First-principles data

crystal & theory & remark & result \\
\hline
Ca3SnO (100) [Pm-3m]/GeSe (100) [Pnma] interface & r2SCAN+rVV10 & - & interface separation energy 0.71 J/m²; shortest interatomic distance across the interface 2.86 Å; potential step due to the interface dipole -1.86 eV \\
ScAlN2 (100) [Pmc2_1] [wurtzite (11-20)]/SrZnO2 (001) [Pnma] interface & r2SCAN+rVV10 & - & interface separation energy 2.57 J/m²; shortest interatomic distance across the interface 1.76 Å; potential step due to the interface dipole 2.09 eV \\
BeO (10-10) [P6_3mc]/AgInS2 (110) [I-42d] interface & r2SCAN+rVV10 & - & interface separation energy 0.78 J/m²; shortest interatomic distance across the interface 2.16 Å; potential step due to the interface dipole -0.80 eV \\
TaO2 (100) [P4_2/mnm]/SrMg2As2 (0001) [P-3m1] interface & r2SCAN+rVV10 & this method failed a lab check: work of separation & interface separation energy 0.96 J/m² \\
Pm-3m RuAl(110) on Fddd SrN6(011) & r2SCAN+rVV10 & this method failed a lab check: work of separation & interface separation energy 1.49 J/m² \\
Pd7Se2 (10-1) [P2_1/c]/TiC (100) [Fm-3m] interface & r2SCAN+rVV10 & - & interface separation energy 2.49 J/m²; shortest interatomic distance across the interface 2.03 Å; contact potential difference V_CPD 0.40 eV \\
P42/mnm IrO2(100) on Cmce P(010) & r2SCAN+rVV10 & this method failed a lab check: work of separation & interface separation energy 2.57 J/m² \\
Pd (111)/Li3PO4 (010) & r2SCAN+rVV10 & this method failed a lab check: a work of adhesion's change between two substrates & work of interfacial separation per unit area 0.75 J/m²; work of adhesion (limited to the metal's work of cohesion) 0.75 J/m²; contact angle (CA) 127 ° \\
Ga2O3 (01-12) [R-3c]/SrCu2O2 (100) [I4_1/amd] interface & r2SCAN+rVV10 & - & interface separation energy 1.86 J/m²; shortest interatomic distance across the interface 1.91 Å; potential step due to the interface dipole 1.41 eV \\
La (001)/Mo-terminated Mo2B (001) & r2SCAN+rVV10 & - & work of interfacial separation per unit area 2.97 J/m²; work of adhesion (limited to the metal's work of cohesion) 1.68 J/m²; contact angle (CA) 0 °; equilibrium interface separation deq 2.28 Å \\
As (0001) [R-3m]/Ca2Sn (101) [Pnma] interface & r2SCAN+rVV10 & this method failed a lab check: work of separation & interface separation energy 0.95 J/m² \\
Pmmn Cu3Al(100) on P63/mmc Lu(0001) & r2SCAN+rVV10 & - & interface separation energy 3.21 J/m²; shortest interatomic distance across the interface 2.66 Å; contact potential difference V_CPD 1.33 eV \\